Crystal	Case	Functional	Remark	Result
amorphous InGaZnO₄ with a low mass density of 4.75 g cm⁻³	O atom (bonded to 1 In, 2 Ga and 1 Zn; 2.92 Å from the defect) at an O vacancy holding one H (charge +1; as H on metal; the missing O was bonded to 2 In and 1 Zn; nearest metals In at 2.1 Å, Zn at 2.5 Å, In at 2.6 Å, Zn at 2.9 Å and Zn at 3.7 Å)	r2SCAN meta-GGA	such values missed their lab check; a learned potential made the glass	¹⁷O quadrupolar coupling constant C_Q 4.40 MHz; asymmetry parameter η of the electric field gradient tensor 0.74
a-InGaZnO (In:Ga:Zn = 1:1:2)	O atom (bonded to 2 Ga and 1 Zn; 3.19 Å from the defect) at an O vacancy (charge 0; the missing O was bonded to 1 In, 1 Ga and 2 Zn; nearest metals Zn at 1.6 Å, Zn at 1.7 Å, In at 2.1 Å, Ga at 2.9 Å and Ga at 3.7 Å)	HSE06 on r2SCAN geometries	such values missed their lab check; a learned potential made the glass; includes a lasting rearrangement of the glass	¹⁷O quadrupolar coupling constant C_Q 6.04 MHz
amorphous In-Ga-Zn oxide (In:Ga:Zn = 10:1:1)	O atom (bonded to 3 In and 1 Zn; 3.51 Å from the defect) at interstitial H (charge -1; as H on metal; nearest metals In at 1.7 Å, In at 2.2 Å, Zn at 2.3 Å, Zn at 3.4 Å and In at 3.5 Å)	r2SCAN meta-GGA	such values missed their lab check; a learned potential made the glass; usually not the lowest form at this charge; includes a lasting rearrangement of the glass	¹⁷O quadrupolar coupling constant C_Q 2.79 MHz; asymmetry parameter η of the electric field gradient tensor 0.53
a-InGaZnO (In:Ga:Zn = 2:1:1)	O atom (bonded to 4 In; 3.87 Å from the defect) at interstitial H (charge -1; as a hydroxyl; nearest metals Ga at 2.4 Å, In at 2.7 Å, In at 2.7 Å, In at 2.8 Å and In at 2.8 Å)	HSE06 on r2SCAN geometries	such values missed their lab check; a learned potential made the glass; metals trap two of the electrons, and in HSE06 such forms are almost never as stable as charge +1	¹⁷O quadrupolar coupling constant C_Q 2.74 MHz